DFT results

1. cubic inverse perovskite Ba3NSb: DFT (PBE) net moment 0.00 μB per atom
2. LaOF [Fddd]: DFT (PBEsol) net moment 0.00 μB per atom
3. plutonium monosulphide [#166]: DFT (r2SCAN) net moment 0.00 μB per atom
4. KAu3Sn3 [Pmmn]: DFT (r2SCAN) net moment 0.00 μB per atom
5. NiAs-type titanium(II) selenide [#194]: DFT (PBE) net moment 0.00 μB per atom
6. CrOBr [Pmmn]: r²SCAN+rVV10 (remark: the magnetic order is undecided) net moment 1.00 μB per atom
7. bismuth orthoborate [#9]: r²SCAN+rVV10 net moment 0.00 μB per atom
8. alpha-dilanthanum trisulfide: DFT (r2SCAN) net moment 0.00 μB per atom
9. glaserite-type K3O8ScV2: DFT (r2SCAN) net moment 0.00 μB per atom
10. AcPdGa3 [Cmcm]: DFT (r2SCAN) net moment 0.00 μB per atom
11. scandium orthoniobate [#113]: DFT (r2SCAN) net moment 0.00 μB per atom
12. HfSeS [P2/m]: r²SCAN+rVV10 net moment 0.00 μB per atom
13. BaF4Hg [#166]: DFT (r2SCAN) net moment 0.00 μB per atom
14. C3Ti2W2 [#12]: DFT (r2SCAN) net moment 0.00 μB per atom
15. antiperovskite InLa3O [#221]: DFT (r2SCAN) (remark: the magnetic order is undecided) net moment 0.04 μB per atom
16. Gd2Be2O5 [C2/c]: DFT (r2SCAN) net moment 0.00 μB per atom
17. M'-yttrium orthotantalate: DFT (r2SCAN) net moment 0.00 μB per atom
18. BaLiPd [#129]: DFT (r2SCAN) net moment 0.00 μB per atom
19. sodium orthophosphate [#114]: DFT (r2SCAN) net moment 0.00 μB per atom
20. O7P2Ra2 [#62]: DFT (r2SCAN) net moment 0.00 μB per atom
21. BeN4Si2Sr [#190]: DFT (r2SCAN) net moment 0.00 μB per atom
22. Cs2O2Sn [#11]: vdW-DF-cx net moment 0.00 μB per atom
23. hafnium(IV) telluride [#186]: r²SCAN+rVV10 net moment 0.00 μB per atom
24. BaMgPt [#62]: DFT (r2SCAN) net moment 0.00 μB per atom